r²SCAN+D3(BJ) gives a magnesium substitutional on sodium in NaLaOsH6 (sodium lanthanum osmium hydride) in F-43m (substituted fraction x = 1/8) a substitution energy of 1.50 eV.

HSE06 gives an arsenic substitutional on tellurium in bismuth oxytelluride in I4/mmm (substituted fraction x = 1/5) (remark: doubtful: it includes the strain energy of another functional's geometry) a substitution energy of 1.75 eV.